First-principles data

Within DFT (r2SCAN), tetragonal Ba3Bi4Hf4K5O24 (space group P-42m, No. 111) is found to have a modulus of rigidity of 91 GPa and a tensile modulus of 227 GPa.

SnNb2SeS4 (space group P21/c) was studied in r2SCAN+rVV10, where its modulus of rigidity equals 23 GPa and its tensile modulus equals 58 GPa.

monoclinic O5ScTi2 (space group Cc, No. 9) was studied in r2SCAN+U, where its modulus of rigidity equals 86 GPa and its tensile modulus equals 224 GPa.

Within DFT (r2SCAN), monoclinic C8Sc3Ta4Ti (space group C2/m, No. 12) is found to have a modulus of rigidity of 205 GPa and a tensile modulus of 488 GPa.

trigonal Ba3Nb2O9Pd (space group P-3m1, No. 164) was studied in DFT (r2SCAN), where its modulus of rigidity equals 77 GPa and its tensile modulus equals 196 GPa.

rorisite (CaClF) (space group P4/nmm) was studied in DFT (r2SCAN), where its modulus of rigidity equals 30 GPa and its tensile modulus equals 75 GPa.

Mg3Ta4O12F2 (space group P3) was studied in DFT (r2SCAN), where its modulus of rigidity equals 76 GPa and its tensile modulus equals 193 GPa.

Within DFT (r2SCAN), cubic Al16As15Ge (space group I-43m, No. 217) is found to have a modulus of rigidity of 35 GPa and a tensile modulus of 90 GPa.

Within r2SCAN+rVV10, orthorhombic Al4Ge3O24Sb4Si (space group Pmm2, No. 25) is found to have a modulus of rigidity of 145 GPa and a tensile modulus of 363 GPa.

Within DFT (r2SCAN), orthorhombic As4CaCs4In2 (space group Pccm, No. 49) is found to have a modulus of rigidity of 7 GPa and a tensile modulus of 17 GPa.

tetragonal Ga2TaZn (space group P4/mmm, No. 123) was studied in DFT (r2SCAN), where its modulus of rigidity equals 55 GPa and its tensile modulus equals 145 GPa.

Within DFT (r2SCAN), orthorhombic FeMn2SiZr2 (space group Cmcm, No. 63) is found to have a modulus of rigidity of 96 GPa and a tensile modulus of 226 GPa.